According to PET-OMat-S (machine-learned potential), CuRhAl3 (P3m1) has an energy of mixing from Cu2Al3 and Rh2Al3 in the P-3m1 structure of -92.52 meV/atom.